Mn2Au2O5 [C2/m]
functional: r²SCAN+U
cell volume per atom: 12 A^3/atom

Ti3Fe5Co4Si4 [Fm-3m]
functional: r²SCAN
cell volume per atom: 11 A^3/atom

KCo3Ru4O12 [Im-3]
functional: r²SCAN
cell volume per atom: 10 A^3/atom

CuAuCdO [Pmma]
functional: r²SCAN
formation energy: -0.5 eV/atom

Ba$_{2}$Ti$_{5}$O$_{9}$ [P4/mmm, tetragonal]
functional: GGA-PBEsol
shear modulus G: 86 GPa
modulus of elasticity: 224 GPa

Sr2Co2ScN3 [Pmc21]
functional: r²SCAN
cell volume per atom: 17 A^3/atom

CuSnOF$_{7}$ [P1, triclinic]
functional: r²SCAN+rVV10
largest local moment: 1.12 μ_B
saturation magnetization: 0.00 T
magnitude of the spin polarisation of the Fermi-level density of states: 0.00 %
lowest energy among non-FM spin configurations, referenced to FM: -34 meV per magnetic atom

Ti$_{2}$TaC [C2/m, monoclinic]
functional: r²SCAN
cell volume per atom: 15 A^3/atom

LiFe(O$_{2}$)$_{2}$ [P4$_{2}$/n, tetragonal]
functional: HSE
largest local moment: 3.69 μ_B
saturation magnetization: 0.00 T
lowest energy among non-FM spin configurations, referenced to FM: -77 meV per magnetic atom

ZnBe$_{2}$S$_{3}$ [Cmc2$_{1}$, orthorhombic]
functional: r²SCAN+rVV10
theoretical smallest direct gap: 4.24 eV

Al$_{2}$VO$_{4}$ [P2$_{1}$/m, monoclinic]
functional: r²SCAN+U
bulk modulus B$_{0}$: 214 GPa

NaSrNi$_{2}$Ti$_{8}$N$_{12}$ [C2/m, monoclinic]
functional: r²SCAN
calculated density: 4.95 g cm⁻³
energy relative to competing phases: 91 meV per atom
atomisation energy per atom: 5.85 eV/atom
total density of states (TDOS) at E$_{F}$: 0.16 per eV per atom

CrRh$_{3}$O$_{6}$ [R3, rhombohedral]
functional: HSE
theoretical smallest direct gap: 2.95 eV
calculated density: 7.42 g cm⁻³

VRu$_{2}$B [I$\bar{4}$, tetragonal]
functional: r²SCAN
formation energy: -0.3 eV/atom

LuYMgSnO6 [Pc]
functional: an optimally tuned hybrid with spin-orbit coupling
theoretical E$_{g}$: 6.7 eV

Cu$_{2}$NiIn [Fm$\bar{3}$m, cubic]
functional: r²SCAN
formation energy: 0.0 eV/atom

LaCo4B [P6/mmm]
functional: r²SCAN
bulk modulus B$_{0}$: 138 GPa

HgGeBr$_{4}$ [P2$_{1}$/m, monoclinic], no spin
functional: r²SCAN+rVV10
formation energy: -0.6 eV/atom

Sc2GeSe5 [P-1]
functional: r²SCAN
formation energy: -1.3 eV/atom

Sr$_{5}$CaRu$_{3}$H$_{18}$ [I$\bar{4}$m2, tetragonal]
functional: r²SCAN
formation energy: -0.7 eV/atom

Fe$_{3}$Sb$_{2}$ [C2/m, monoclinic]
functional: r²SCAN+rVV10
cell volume per atom: 19 A^3/atom

LaTa$_{2}$NbN$_{6}$ [Cm, monoclinic]
functional: r²SCAN
cell volume per atom: 13 A^3/atom

La4AsO2 [P3m1]
functional: r²SCAN+rVV10
remark: the magnetic order is undecided
largest local moment: 0.42 μ_B
saturation magnetization: 0.06 T
magnitude of the spin polarisation of the Fermi-level density of states: 92 %
lowest energy among non-FM spin configurations, referenced to FM: 1 meV per magnetic atom

FeIr2 [P-3m1], (01-11) surface
functional: r²SCAN
electron work function: 5.2 eV

Re$_{3}$Se$_{4}$F [C2/m, monoclinic], (110) surface
functional: r²SCAN+rVV10
remark: may be polar
surface energy: 0.4 J/m²

TiO$_{2}$ [I$\bar{4}$2d, tetragonal]
functional: r²SCAN
calculated density: 2.81 g cm⁻³
energy relative to competing phases: 151 meV per atom
atomisation energy per atom: 6.63 eV/atom
experiment: TiO2 (phase not stated): cohesive energy = 436 kcal/mol (298 K); TiO2 (rutile, P42/mnm): density = 4.26 g/cm³ (specific gravity)

C$_{7}$HN [Pnma, orthorhombic]
functional: r²SCAN
formation energy: 0.1 eV/atom

Ta$_{3}$Ru$_{5}$ [C2/m, monoclinic], no spin
functional: r²SCAN
formation energy: -0.3 eV/atom

WAlCN [P6$_{3}$mc, hexagonal], (10$\bar{1}$0) surface
functional: r²SCAN
electron work function: 4.1 eV

Sr$_{2}$MgAlN$_{3}$ [P$\bar{1}$, triclinic]
functional: r²SCAN
cell volume per atom: 15 A^3/atom

RuScPb2O6 [C2/m]
functional: r²SCAN
largest local moment: 1.47 μ_B
saturation magnetization: 0.00 T
lowest energy among non-FM spin configurations, referenced to FM: -76 meV per magnetic atom

Mg$_{2}$MoSe$_{3}$ [P$\bar{1}$, triclinic]
functional: r²SCAN+rVV10
cell volume per atom: 21 A^3/atom